DFT results

[r2SCAN+rVV10] Ba2HfTiO6 (space group #99): bulk modulus = 160 GPa
[the study of adsorption in HSE06 (starting from r2SCAN's structures)] LiCu3 (space group Cmmm), (021) surface: adsorption energy of COOH by HSE06 = -1.24 eV, adsorption energy of HCOO by HSE06 = -2.12 eV, adsorption energy of COOH less that of HCOO by HSE06 = 0.874 eV
[r2SCAN] ZrTiZnN (space group P63mc): density = 6.18 g/cm³, energy above competing phases = 160 meV/atom, cohesive energy = 5.21 eV/atom, states at Fermi level = 0.45 per eV per atom
[r2SCAN] La2Sn2O7 (space group #14): shear modulus = 42 GPa, Young's modulus = 98 GPa